Computed values

Q: What does ωB97M-V//r2SCAN+rVV10 give for GaEt3 adsorbed on α-cristobalite SiO2(101) with 4.9 single silanols per nm² (coverage 0.61 per nm², intact) (remark: the same calculation in r2SCAN+rVV10 missed its lab check)?
A: The adsorption energy (negative if bound) is -1.01 eV.